Calculated properties

r²SCAN ΔSCF on r²SCAN+rVV10 geometries gives an O atom (in a molecule with no bond to the surface; bonded to C and Pd; one of 4 alike) of intact adsorbed Pd(acac)2 on OH-terminated α-cristobalite SiO₂(101) bearing 4.9 single Si–OH groups per square nanometer (areal coverage of 0.61 per square nanometer) (remark: not checked against measurements) a core-level O 1s binding-energy shift (relative to O bonded to C and Pd in gaseous Pd(acac)2) of 0.76 eV, an initial-state part of the O 1s shift (relative to O bonded to C and Pd in gaseous Pd(acac)2) of 1.29 eV and a final-state (screening) part of the O 1s shift (relative to O bonded to C and Pd in gaseous Pd(acac)2) of -0.53 eV.
r²SCAN ΔSCF gives Cr at the Ti position in antiferrodistortive SrTiO₃ (charge +2, atom: O with 1 Cr at 1.71 Å, 1 Ti at 2.21 Å and 4 Sr at 2.78 to 2.84 Å, 1.7 Å from the defect) (remark: such values missed their lab check; metastable, as the same atoms form a lower defect; less sure, as charge may have moved towards the hole) an O 1s core-level shift relative to the same site in the perfect crystal of 0.95 eV, an O 1s XPS chemical shift vs. the mean of all oxygen sites in the defect-free crystal of 0.96 eV and a final-state contribution to the O 1s core-level shift relative to the same site in the perfect crystal of -0.71 eV.
r²SCAN ΔSCF predicts that the complex formed by La at the Zr position and a F interstitial defect in monoclinic ZrO₂ (charge -2, atom: O with 3 Zr at 2.01 to 2.89 Å, 1 La at 2.37 Å, 1 F at 2.40 Å and 1 O at 2.41 Å, 2.4 Å from the defect) (remark: such values missed their lab check) has an O 1s core-level shift relative to the same site in the perfect crystal of -0.97 eV, an O 1s XPS chemical shift vs. the mean of all oxygen sites in the defect-free crystal of -1.19 eV, an O 1s BE shift due to initial-state effects, relative to the same lattice site in the pristine bulk of -0.90 eV and a final-state contribution to the O 1s core-level shift relative to the same site in the perfect crystal of -0.07 eV.
HSE06 ΔSCF on r²SCAN geometries predicts that the complex formed by Ba at the Hf position and a F interstitial defect in monoclinic HfO₂ [P2₁/c] (charge -3, on the O site with 3 Hf at 2.04 to 2.14 Å, atom: O with 3 Hf at 1.97 to 2.81 Å, 2 O at 2.36 to 2.54 Å, 1 F at 2.47 Å and 1 Ba at 2.51 Å, part of the defect) (remark: such values missed their lab check) has an O 1s XPS chemical shift vs. the mean of all oxygen sites in the defect-free crystal of -1.83 eV.